{"formula": "Mg7In5", "sg": "Cmmm", "case": "(061) surface", "xc": "DFT-r2SCAN", "surface energy [J/m²]": 0.54}
{"formula": "BaZnSb2(102) slab", "sg": "I4/mmm, no. 139", "xc": "DFT-r2SCAN", "surface energy [J/m²]": 0.48}
{"formula": "ZnIn2SnO6", "sg": "R3", "case": "(01-12) surface", "xc": "DFT-r2SCAN", "surface energy [J/m²]": 1.37}
{"formula": "Li3ScIn4", "sg": "R-3m", "case": "(0001) surface", "xc": "DFT-r2SCAN", "surface energy [J/m²]": 0.75}
{"formula": "In5S5Cl(101) slab", "sg": "P21/m, no. 11", "xc": "DFT-r2SCAN", "surface energy [J/m²]": 0.27}
{"formula": "Fe5Co24", "sg": "I-43m", "case": "(100) surface", "xc": "DFT-r2SCAN", "surface energy [J/m²]": 2.44}
{"formula": "skutterudite Sn3Ir2S3(0001) slab", "sg": "R-3, no. 148", "xc": "DFT-r2SCAN", "surface energy [J/m²]": 1.07}
{"formula": "RbAg2AsS4(001) slab", "sg": "I222, no. 23", "xc": "DFT-r2SCAN", "surface energy [J/m²]": 0.20}
{"formula": "Mo2MnB2(100) slab", "sg": "P4/mbm, no. 127", "xc": "DFT-r2SCAN", "surface energy [J/m²]": 3.18}
{"formula": "Si2Te(010) slab", "sg": "Cmcm, no. 63", "xc": "r2SCAN+rVV10", "surface energy [J/m²]": 0.17}
{"formula": "wurtzite BP", "sg": "P63mc", "case": "(10-10) surface", "xc": "r2SCAN+rVV10", "surface energy [J/m²]": 1.80}
{"formula": "Y3Ni4Zn2(122) slab", "sg": "Amm2, no. 38", "case": "without spin polarization", "xc": "r2SCAN+rVV10", "surface energy [J/m²]": 1.57}
{"formula": "TaFeGe(210) slab", "sg": "Pnma, no. 62", "xc": "DFT-r2SCAN", "surface energy [J/m²]": 1.75}
{"formula": "LiSrAs(111) slab", "sg": "Pnma, no. 62", "xc": "DFT-r2SCAN", "surface energy [J/m²]": 0.78}
{"formula": "In3Se2", "sg": "R-3m", "case": "(01-18) surface", "xc": "r2SCAN+rVV10", "remark": "perhaps lowered by a distortion", "surface energy [J/m²]": 0.24}
{"formula": "Sc2Ge2O7", "sg": "P21/c", "case": "(111) surface", "xc": "DFT-r2SCAN", "surface energy [J/m²]": 1.20}